Simulation summary

When an As dopant on a Si site (next to 3 Pd, 1 Si and 5 Ti) in Ti₂PdSi₂ in C2/m (site fraction 1/12) is calculated with SG4, the electronic density of states near the Fermi level (within about 0.4 eV) is 0.607 states/eV per atom.

When a neutral Se-on-S antisite (next to 6 Cd) in Cd₇SnS₂Se₆ in P1 (32-atom supercell, referenced to the pure elements) is calculated with r²SCAN+D3(BJ)-ATM (remark: doubtful: it includes the strain energy of another functional's geometry), the defect formation enthalpy ΔH_f is 0.19 eV.

We ran r2SCAN on Re substituting for Ta in rock-salt TaC in Fm-3m (1 in 16) and found that its electronic density of states near the Fermi level (within about 0.4 eV) is 0.313 states/eV per atom.

When L12 NbRh₃ is calculated with optPBE-vdW (remark: doubtful: the average over energy may be far from the value at the Fermi level itself, and can even change the other way), the electronic density of states near the Fermi level (within about 0.4 eV) is 0.637 states/eV per atom.

When InGa₄As₄Sb in Imm2 is calculated with PET-OMAD-S (machine-learned potential), the lowest zone-center optical phonon frequency (negative if imaginary) is 45.64 cm⁻¹.

We ran r2SCAN on Mg₂Y₃ in P4/mmm and found that its formation enthalpy is -0.09 eV per atom.

When a neutral O vacancy (site 1 of 3) in SrCaHf₂O₆ in Imm2 (30-atom supercell, referenced to the pure elements) is calculated with PBEsol, the defect formation enthalpy ΔH_f is 6.64 eV.

When BiTeS(110) surface in C2/m (12.3 Å slab) is calculated with LDA, the vacuum work function is 4.61 eV.